DFT results

When P63/mmc NbSe2(0001) on Pm-3m BaSnO3(100) is calculated with r2SCAN+rVV10, the shortest distance across is 2.88 Å and the interface dipole is -0.158 eV.
When Rh (111) on top of CaCd₂Sb₂ (0001) is calculated with r2SCAN+rVV10, the shortest distance across is 2.76 Å and the interface dipole is 1.65 eV.
When Au (100) on top of CaTe (100) is calculated with r2SCAN+rVV10, the shortest distance across is 2.87 Å and the interface dipole is 1.58 eV.
We ran r2SCAN+rVV10 on Fm-3m Ag(110) on F-43m CdSe(110), fit 2 and found that its shortest distance across is 2.57 Å and its interface dipole is -0.646 eV.
When Ta₂Se₃ (10-1) on top of NaInSe₂ (11-20) is calculated with r2SCAN+rVV10, the shortest distance across is 2.85 Å and the interface dipole is 0.215 eV.
When Pd (100) on top of LaInO₃ (100) is calculated with r2SCAN+rVV10, the shortest distance across is 2.02 Å and the interface dipole is 0.795 eV.
When GaP (111)A on top of PbI₂ (0001) [4H polytype], coincidence cell 2 is calculated with r2SCAN+rVV10, the shortest distance across is 2.59 Å.
We ran r2SCAN+rVV10 on BP (111)A on top of BaCO₃ (001), coincidence cell 2 and found that its shortest distance across is 1.50 Å.
When Im-3m Ta(110) on P213 ZrOS(110) is calculated with r2SCAN+rVV10, the shortest distance across is 2.14 Å and the interface dipole is 0.787 eV.
We ran r2SCAN+rVV10 on hexagonal NbN (10-10) on top of Cs₂PbCl₆ (100) and found that its shortest distance across is 3.00 Å and its interface dipole is 0.260 eV.
We ran r2SCAN+rVV10 on Nb₄AlC₃ (0001) on top of RuGa₂ (001) and found that its shortest distance across is 2.59 Å and its interface dipole is 0.142 eV.
When RuO₂ (101) on top of Pr₂O₂Se (0001), coincidence cell 2 is calculated with r2SCAN+rVV10, the shortest distance across is 1.96 Å and the interface dipole is 1.52 eV.